{"compound": "Mg3NP", "space_group": "Pm-3m", "method": "TM", "formation energy [eV per atom]": -0.78}
{"compound": "MgZrAuAg", "space_group": "F-43m, cubic", "method": "LDA", "formation energy [eV per atom]": -0.46}
{"compound": "ScZrRh2", "space_group": "P4/mmm, tetragonal", "method": "r²SCAN", "formation energy [eV per atom]": -0.95}
{"compound": "Rb4HCl3", "space_group": "Pm-3m, cubic", "method": "PBEsol", "formation energy [eV per atom]": -1.53}
{"compound": "KBC", "space_group": "P63/mmc, hexagonal", "method": "HSE06", "remark": "doubtful: it includes the strain energy of another functional's geometry", "formation energy [eV per atom]": 0.25}
{"compound": "RbSrBiBr6", "space_group": "P312, trigonal", "method": "optPBE-vdW", "formation energy [eV per atom]": -1.74}
{"compound": "InAl3P2Sb2", "space_group": "Cm, monoclinic", "method": "PBEsol+SOC", "remark": "doubtful: it includes the strain energy of another functional's geometry", "formation energy [eV per atom]": -0.21}
{"compound": "copper selenophosphate", "space_group": "I-42m, tetragonal", "method": "optPBE-vdW", "formation energy [eV per atom]": -0.14}
{"compound": "CdNi2Si2", "space_group": "I4/mmm, tetragonal", "method": "PET-OMat-S (machine-learned potential)", "formation energy [eV per atom]": -0.17}
{"compound": "Au2Ag5", "space_group": "C2/m", "method": "PET-OMat-S (machine-learned potential)", "formation energy [eV per atom]": -0.06}
{"compound": "SrLuCuSe3", "space_group": "Cmcm", "method": "WC", "remark": "doubtful: it includes the strain energy of another functional's geometry", "formation energy [eV per atom]": -1.59}
{"compound": "BaPb3SbSe2Br", "space_group": "Immm, orthorhombic", "method": "PBEsol", "formation energy [eV per atom]": -0.74}
{"compound": "V3Co2Ir", "space_group": "C2/m, monoclinic", "method": "RPA@r²SCAN", "formation energy [eV per atom]": -0.23}
{"compound": "ScAsS3Se", "space_group": "P1, triclinic", "method": "SevenNet-l3i5 (machine-learned potential)", "formation energy [eV per atom]": -0.64}
{"compound": "Mg2SiGeP4", "space_group": "I-4, tetragonal", "method": "AM05", "formation energy [eV per atom]": -0.32}
{"compound": "ZrTaRu2", "space_group": "P4/mmm, tetragonal", "method": "r²SCAN", "formation energy [eV per atom]": -0.53}